DFT results

When the reaction O-H* + HfCp(OMe)3 → O-Hf(C5H5)(OMe)2* + MeOH (HfCp(OMe)3 = (cyclopentadienyl)trimethoxohafnium) at a full inhibitor layer of aniline (bound by aniline + OH* → C6H6N* + H2O; 4.2 per nm²) on amorphous HfO2 with 6.7 OH/nm² (slab cell with a surface area of 1.19 nm²) is calculated with r2SCAN+rVV10 (remark: a surface atom is drawn up, over an unknown barrier; an unconfirmed saddle; one patch of a glass that a learned potential made), the Bader charge of the reacting H atom at the transition state is 0.62 e and the Bader charge of the reacting Hf atom at the transition state is 2.53 e.